crystal  space group  system  method  remark  result
Si7CGe6  Cm, monoclinic  -  DFT (LDA)  -  density of states within about 0.4 eV of the Fermi level 0.078 states/eV per atom
PtPdCd2  C2/m, monoclinic  neutral Cd vacancy defect, supercell size: 36 atoms  DFT-PBE  -  density of states within about 0.4 eV of the Fermi level 0.477 states/eV per atom
TaNbC2  R-3m, rhombohedral  vanadium-for-Nb substitution, substituted fraction x = 1/7  DFT-PBEsol  -  density of states within about 0.4 eV of the Fermi level 0.347 states/eV per atom
Ti3Pt2Pd3Si8  Pm, monoclinic  neutral Pt antisite on the Pd site (6-fold site), supercell size: 32 atoms  DFT-PBEsol  -  density of states within about 0.4 eV of the Fermi level 0.462 states/eV per atom
TaNbCN  P3m1, trigonal  neutral C antisite on the N site, supercell size: 36 atoms  DFT-PBE  -  density of states within about 0.4 eV of the Fermi level 0.427 states/eV per atom
BaPd2As2  P2/m, monoclinic  -  DFT-PBE  -  density of states within about 0.4 eV of the Fermi level 0.451 states/eV per atom
WMoC2  Pmm2, orthorhombic  -  DFT-r2SCAN  -  density of states within about 0.4 eV of the Fermi level 0.171 states/eV per atom
RhCuAl4  I422, tetragonal  Cd-for-Al substitution, substituted fraction x = 1/16  vdW-DF2  -  density of states within about 0.4 eV of the Fermi level 0.421 states/eV per atom
TaMoS2Se2  P3m1  Cl substituting for S (next to 3 Mo), under -1.5% of biaxial strain in the (0001) plane, 12.5% Cl  vdW-DF-cx  doubtful: the average over energy may be far from the value at the Fermi level itself, and can even change the other way  density of states within about 0.4 eV of the Fermi level 0.462 states/eV per atom
Ag  C2/m, monoclinic  -  SCC-DFTB (tight binding)  -  density of states within about 0.4 eV of the Fermi level 0.339 states/eV per atom
fcc Au  -  -  BLYP  doubtful: the k-mesh, or the interpolation on it, may be too coarse  density of states within about 0.4 eV of the Fermi level 0.260 states/eV per atom
RhNiAs  P4/nmm  Zn substituting for As, 25% Zn  DFT-r2SCAN  doubtful  density of states within about 0.4 eV of the Fermi level 0.627 states/eV per atom
Be4ReGa  F-43m, cubic  Ge-for-Ga substitution, substituted fraction x = 1/8  DFT-PBE  -  density of states within about 0.4 eV of the Fermi level 0.440 states/eV per atom
Ga2NAs  P3m1  C substituting for N, 25% C  DFT-PBE  -  density of states within about 0.4 eV of the Fermi level 0.130 states/eV per atom
Zr2As3P  Pm, monoclinic  Hf-for-Zr substitution (site 4 of 4), 25% Hf substitution  DFT-PBE  -  density of states within about 0.4 eV of the Fermi level 0.185 states/eV per atom
TiNbSi4  F222, orthorhombic  Hf-for-Ti substitution, substituted fraction x = 1/6  DFT-PBEsol  -  density of states within about 0.4 eV of the Fermi level 0.269 states/eV per atom
WVS3Se  P3m1  Br substituting for Se, 1 in 4  PBE+D3(BJ)  -  density of states within about 0.4 eV of the Fermi level 0.315 states/eV per atom
Ca2Ni6P5  I4/mmm  As substituting for P (site 1 of 3), 20% As  revTPSS  -  density of states within about 0.4 eV of the Fermi level 0.566 states/eV per atom
RhGe  P6_3mc, hexagonal  (11-20) surface plane, t_film = 3.7 Å  DFT-PBE  -  density of states within about 0.4 eV of the Fermi level 0.617 states/eV per atom
AlBSb2  R3m, rhombohedral  -  DFT-PBEsol  -  density of states within about 0.4 eV of the Fermi level 0.097 states/eV per atom
CoNi2Si6  P-3m1, trigonal  neutral Si antisite on the Ni site, supercell size: 36 atoms  DFT-r2SCAN  -  density of states within about 0.4 eV of the Fermi level 0.231 states/eV per atom
TiVGe4  F222, orthorhombic  Mn-for-vanadium substitution, substituted fraction x = 1/6  DFT-r2SCAN  doubtful  density of states within about 0.4 eV of the Fermi level 0.401 states/eV per atom; spin polarisation near the Fermi level 4.34 %; net spin moment of the cell 3.841 μB; largest spin moment on one atom 3.367 μB
LaAu2Si2  I4/mmm, tetragonal  Sb-for-Si substitution, (001)-oriented, in-plane biaxial strain of -1%, 1 of 10 sites doped  DFT-PBEsol  -  density of states within about 0.4 eV of the Fermi level 0.253 states/eV per atom
WVN2  P63/mmc  neutral W vacancy, 32-atom cell  DFT-PBEsol  -  density of states within about 0.4 eV of the Fermi level 0.255 states/eV per atom
Ti3Se4  P63/m  -  DFT-PBEsol  -  density of states within about 0.4 eV of the Fermi level 0.554 states/eV per atom
Hf2SSe2Te  P3m1, trigonal  neutral Hf vacancy defect (next to 3 Se and 3 Te), supercell size: 24 atoms  r2SCAN+D3(BJ)  doubtful  density of states within about 0.4 eV of the Fermi level 0.167 states/eV per atom
IrAl  P3m1  neutral Ir vacancy (site 2 of 4), under -3% of biaxial strain in the (0001) plane, 32-atom cell  DFT-r2SCAN  -  density of states within about 0.4 eV of the Fermi level 0.497 states/eV per atom
FeCoPtNi  Pmmm, orthorhombic  Pd-for-Ni substitution, 25% Pd substitution  DFT-PBEsol  -  density of states within about 0.4 eV of the Fermi level 0.829 states/eV per atom; spin polarisation near the Fermi level -43.16 %; net spin moment of the cell 22.14 μB; largest spin moment on one atom 2.879 μB
GeSi4C  P3m1, trigonal  -  DFT-PBE  -  density of states within about 0.4 eV of the Fermi level 0.104 states/eV per atom
LiTiO2  P4/mmm, tetragonal  N-for-O substitution (next to 4 Li and 2 Ti), substituted fraction x = 1/16  DFT-PBE  -  density of states within about 0.4 eV of the Fermi level 0.270 states/eV per atom
TiNb2TaO8  Pm  -  DFT-r2SCAN  -  density of states within about 0.4 eV of the Fermi level 0.482 states/eV per atom
In2PSb  R3m, rhombohedral  neutral native Sb interstitial, supercell size: 28 atoms  DFT-r2SCAN  -  density of states within about 0.4 eV of the Fermi level 0.114 states/eV per atom